r2SCAN+rVV10 run on calcium niobium oxide Ca5Nb4O15 (P-3m1) finished: D_calc = 4.48 g/cm3, energy above the convex hull of competing phases = 93 meV atom⁻¹, cohesive energy of the solid = 6.54 eV/atom
r2SCAN+rVV10 run on bismuth mercury selenide Bi4HgSe7 (C2/m) finished: D_calc = 7.72 g/cm3, energy above the convex hull of competing phases = 17 meV atom⁻¹, cohesive energy of the solid = 2.88 eV/atom